DFT results

Ba$_2$PdPt, (100) thin film, thickness ≈ 11 Å, indices referred to the ordered cell, Ni substituted for the outermost Pd | r2SCAN | theoretical energy gap 0.00 eV
InNbO4 (space group C2/m) | HSE06 | minimum nearest-neighbour distance 1.787 Å
tetragonal Cu$_4$Ni$_2$Sc (space group I4/mmm, #139), (101)-oriented surface, t$_{film}$ = 3.7 Å | PBEsol | N(E) within ~0.2 eV of E$_F$ 0.610 states/eV per atom
rhombohedral Ga$_2$MgPt$_2$Zn$_2$ (space group R$\bar{3}$m, #166), palladium at the platinum position, site fraction 1/8 | r2SCAN+rVV10 | N(E) within ~0.4 eV of E$_F$ 0.244 states/eV per atom
V6GeSb (space group Pm-3), Si substituting for Ge, 1 in 4 | AM05 (remark: doubtful: it includes the strain energy of another functional's geometry) | substitution energy E$_{sub}$ -0.61 eV
trigonal CrSe$_4$Te$_2$W$_2$ (space group P3m1, #156), arsenic at the selenium position (site 1 of 4), site fraction 1/16 | r2SCAN+rVV10 | unit-cell edge length a 3.383 Å | c-axis length 20.74 Å | doped-site bond distance d$_{avg}$, averaged over the 3 nearest neighbours 2.532 Å
trigonal Br$_6$NaRbTe (space group P312, #149), (11$\bar{2}$0)-oriented surface, t$_{film}$ = 11.0 Å | rMS-RPBEl | theoretical energy gap 0.94 eV
CoTeMoO6 (space group P21212), sheet, 2 layers | r2SCAN+rVV10 (remark: not the ground state) | theoretical energy gap 1.57 eV
hexagonal AsCrFe (space group P$\bar{6}$2m, #189), nickel at the chromium position, site fraction 1/9 | MACE-MPA-0 (machine-learned potential) (remark: not the ground state) | substitution energy E$_{sub}$ 0.14 eV
triclinic As$_2$Au$_3$La (space group P$\bar{1}$, #2), (100)-oriented surface, t$_{film}$ = 8.4 Å | PET-OMAD-S (machine-learned potential) | specific surface energy 0.61 J m⁻²
orthorhombic Ga$_2$NiO$_4$ (space group Imma, #74), nitrogen at the oxygen position (next to 3 Ga and 1 Ni), site fraction 1/16 | r2SCAN+rVV10 (remark: not the ground state) | substitution energy E$_{sub}$ 3.82 eV
tetragonal AlMo$_{14}$W (space group P4/mmm, #123), neutral molybdenum vacancy defect (site 3 of 5), calculated in a cell of 32 atoms | r2SCAN | mean radial shift ⟨Δr⟩ of the defect's first neighbours (negative if inward) -0.020 Å | largest atomic shift in the host crystal 0.023 Å
TiAu2 (space group I4/mmm), Mg substituting for Ti, 20% Mg | PBEsol | N(E) within ~0.4 eV of E$_F$ 0.502 states/eV per atom | total spin magnetic moment of the cell 0.000 Bohr magnetons | largest local spin magnetic moment μ$_{spin}$ 0.000 Bohr magnetons
hexagonal Ga$_3$Hf$_3$NiRh$_2$ (space group P$\bar{6}$2m, #189) | r2SCAN+rVV10 | formation energy -0.82 eV/atom
orthorhombic Br$_2$Yb (space group Pnnm, #58), (010)-oriented surface, t$_{film}$ = 10.2 Å | PBEsol | specific surface energy 0.28 J m⁻²
monoclinic Ag$_4$Cu (space group C2/c, #15), (110)-oriented surface, t$_{film}$ = 8.7 Å | vdW-DF (remark: doubtful) | N(E) within ~0.2 eV of E$_F$ 0.319 states/eV per atom
tetragonal Al$_2$MnPdPt$_2$Ti$_2$ (space group P$\bar{4}$m2, #115), neutral platinum vacancy defect (next to 4 Al, 4 Mn and 4 Ti), calculated in a cell of 32 atoms | HISS | N(E) within ~0.4 eV of E$_F$ 0.305 states/eV per atom
hexagonal Br$_3$Np (space group P6$_3$/m, #176), (0001)-oriented surface, t$_{film}$ = 4.4 Å | PBEsol | electron affinity (EA) 4.62 eV
cubic Zr (space group Fm$\bar{3}$m, #225) | LDA | N(E) within ~0.2 eV of E$_F$ 1.536 states/eV per atom | mean carrier speed at the Fermi energy 4.783 10⁵ m/s
Mo6Cr7 (space group R-3m) | HSE06 | N(E) within ~0.4 eV of E$_F$ 0.742 states/eV per atom
tetragonal CoO$_6$Sr$_2$W (space group I4/m, #87), (100)-oriented surface, t$_{film}$ = 11.0 Å | r2SCAN (remark: not the ground state) | largest local spin magnetic moment μ$_{spin}$ 2.547 Bohr magnetons
monoclinic BiSTe (space group C2/m, #12), (010)-oriented surface, t$_{film}$ = 8.5 Å | PBEsol | work function φ 4.60 eV
orthorhombic CoIr$_3$Si$_2$ (space group Pmc2$_1$, #26), (110)-oriented surface, t$_{film}$ = 6.9 Å | r2SCAN (remark: doubtful: it includes the strain energy of another functional's geometry) | specific surface energy 2.29 J m⁻²
tetragonal CaSe$_2$Y (space group P4/mmm, #123) | MACE-MPA-0 (machine-learned potential) | Hill-averaged shear modulus G$_H$ 38.85 GPa | isotropic Young's modulus in the Voigt–Reuss–Hill (VRH) scheme 96.39 GPa | C11 109.1 GPa | C12 57.01 GPa | C13 20.40 GPa | C33 143.2 GPa
Sn2InSbTe5 (space group P21), Hg substituting for Sb, 1 in 4 | r2SCAN+rVV10 | unit-cell edge length a 4.340 Å | lattice parameter b 14.04 Å | c-axis length 10.03 Å | doped-site bond distance d$_{avg}$, averaged over the 6 nearest neighbours 3.159 Å | per-atom volume change ΔV/V$_0$ 0.434 %
trigonal Pt$_2$Sc$_3$ (space group P$\bar{3}$m1, #164) | WC | theoretical energy gap 0.00 eV
Sr2CuP2O8 (space group C2/m), Ge substituting for P, 1 in 4 | HSE06 (remark: not the ground state) | theoretical HOMO-LUMO energy gap ΔE$_{HL}$ 1.803 eV | total spin magnetic moment of the cell 1 Bohr magnetons | largest local spin magnetic moment μ$_{spin}$ 0.755 Bohr magnetons
tetragonal CN$_3$Nb$_4$Ru$_4$ (space group I4mm, #107) | r2SCAN+SOC | N(E) within ~0.4 eV of E$_F$ 0.601 states/eV per atom | NbRuN–NbRuC mixing energy (P4/nmm endmembers as reference) 2.209 meV per atom
Pd2TeSeI4 (space group Pm) | rev-vdW-DF2 | N(E) within ~0.4 eV of E$_F$ 0.283 states/eV per atom | PdTeI$_2$–PdSeI$_2$ mixing energy (P21/m endmembers as reference) 5.791 meV per atom
cubic Ba$_2$CdO$_6$Re (space group Fm$\bar{3}$m, #225), potassium at the barium position, site fraction 1/8 | r2SCAN | unit-cell edge length a 8.326 Å | doped-site bond distance d$_{avg}$, averaged over the 12 nearest neighbours 3.005 Å | per-atom volume change ΔV/V$_0$ -0.482 %
rhombohedral BiKLi$_6$O$_6$ (space group R$\bar{3}$m, #166), tin at the bismuth position, site fraction 1/4 | AM05 | theoretical HOMO-LUMO energy gap ΔE$_{HL}$ 0.000 eV
Al$_2$CuO$_4$ spinel, scandium at the copper position, site fraction 1/4 | PBEsol | N(E) within ~0.4 eV of E$_F$ 0.382 states/eV per atom | spin polarisation near the Fermi level -69.23 % | total spin magnetic moment of the cell 2 Bohr magnetons | largest local spin magnetic moment μ$_{spin}$ 0.499 Bohr magnetons